La2YAg3O6 in C2/m, #12 by SevenNet-l3i5 (machine-learned potential) -> bulk modulus K 98 GPa
hcp tin by PBEsol -> bulk modulus K 56 GPa; vs experiment: Sn (I41/amd): bulk modulus 54.2 GPa (isothermal)